Q: What does G₀W₀@HSE06 give for Ba4O8IH in Amm2?
A: The lowest direct HSE06+G0W0 bandgap is 3.68 eV and the Eg^dir − Eg (HSE06+G0W0) is 0.16 eV.